First-principles data

With DFT (LDA), we obtain for SnReSe4 (P-6m2) (applied [11-20]–[1-100] shear of +3.6%) a density of states within about 0.2 eV of the Fermi level of 0.568 states/eV per atom.
Calculations on SnGe3 (P63mc) (+3% uniaxial strain along [0001], other dimensions held) with DFT-PBE yield a density of states within about 0.2 eV of the Fermi level of 0.079 states/eV per atom, an energy relative to the unstrained cell of 7.943 meV/atom and a uniaxial stress, positive in tension of 3.143 GPa.
Calculations on theta-TaN (P-6m2) (+1.5% biaxial strain in the (0001) plane, other dimensions held) with DFT-PBEsol yield a density of states within about 0.2 eV of the Fermi level of 0.038 states/eV per atom, an energy relative to the unstrained cell of 12.71 meV/atom and a mean in-plane stress, positive in tension of 12.45 GPa.
Calculations on Hf2W3N5 (R-3m) with optB88-vdW yield a density of states within about 0.2 eV of the Fermi level of 0.493 states/eV per atom.
With DFT-PBE, we obtain for CaTaO3 (Pm-3m) (under uniaxial strain of +1.5% in the [110] direction, other dimensions fixed) a density of states within about 0.2 eV of the Fermi level of 0.231 states/eV per atom.
With DFT-PBEsol, we obtain for TaTiN2 (Imm2) a density of states within about 0.2 eV of the Fermi level of 0.676 states/eV per atom and a mean Fermi velocity of 2.445 10⁵ m/s.
Calculations on Fe6CoPt (P4/mmm) (+2% biaxial strain in the (001) plane) with DFT-PBEsol yield a density of states within about 0.2 eV of the Fermi level of 0.619 states/eV per atom, a spin polarisation near the Fermi level of -42.41 %, a largest spin moment on one atom of 2.700 μB and a mean in-plane stress, positive in tension of 4.067 GPa.
Calculations on CrTaO2S2 (Cmmm) with LAK yield a density of states within about 0.2 eV of the Fermi level of 0.204 states/eV per atom, a spin polarisation near the Fermi level of 40.37 % and a largest spin moment on one atom of 2.793 μB.
Calculations on Fe2Co3 (I4/mmm) with DFT-PBE yield a density of states within about 0.2 eV of the Fermi level of 1.002 states/eV per atom and a largest spin moment on one atom of 2.541 μB.
Calculations on α-Sn (Fd-3m) with RPBE yield a density of states within about 0.2 eV of the Fermi level of 0.089 states/eV per atom.
With DFT (r2SCAN), we obtain for HfZrNbN3 (I4mm) ((110)-plane biaxial strain: +2%, cell clamped out of plane) (remark: doubtful: the average over energy may be far from the value at the Fermi level itself, and can even change the other way) a density of states within about 0.2 eV of the Fermi level of 0.325 states/eV per atom.
With DFT-PBE, we obtain for Ag5CuSn2 (Pmm2) a density of states within about 0.2 eV of the Fermi level of 0.288 states/eV per atom.
With AM05, we obtain for HfCSi (Fdd2) (at 1.5 GPa) a density of states within about 0.2 eV of the Fermi level of 0.245 states/eV per atom.
Calculations on Pd2InSb (Pmma) with DFT-PBE yield a density of states within about 0.2 eV of the Fermi level of 0.458 states/eV per atom.
Calculations on ZrPd5 (F-43m) with PW91 yield a density of states within about 0.2 eV of the Fermi level of 0.726 states/eV per atom.
Calculations on Au2CuInSn (P3m1) with DFT (r2SCAN) yield a density of states within about 0.2 eV of the Fermi level of 0.303 states/eV per atom.